According to ωB97X-D3(BJ), the ligand redistribution WHCl4(g) + AlH3(g) → WH2Cl3(g) + AlH2Cl(g) (remark: a structure keeps a stray imaginary mode) has a length of the newly formed W–H bond in the first product of 1.67 angstrom, a W-H Mayer BO (bond formed, product 1) of 0.92 and a q_W (Hirshfeld, product 1) of 0.44 e.
According to ωB97X-D3(BJ), the gas-phase abstraction WH2Cp2 + F → WHCp2 + HF has a bond length r(W–H) (reactant 1, reacting bond) of 1.70 angstrom, a Mayer bond order (MBO) of the reactive W–H bond in the first reactant of 0.90 and a first reactant's Hirshfeld charge on tungsten of 0.17 e.